Computed values

According to rev-vdW-DF2//r2SCAN+rVV10, the ligand transfer F* + WCl6 → Cl* + WFCl5, which hands Cl to a top Si atom (originally bonded to 3 O and 1 F) on α-cristobalite SiO2(101) with 4.9 × 10¹⁴ F atoms per cm² (1.63 nm² supercell) (remark: r2SCAN+rVV10 missed its lab check on barriers) has an Ea from the adsorbed state of 1.86 eV, an ETS − E_separated reactants of 1.51 eV, a transition-state energy relative to the adsorbed products of 1.58 eV and an overall energy barrier, desorption included (largest energy rise from any state to any later state) of 1.86 eV.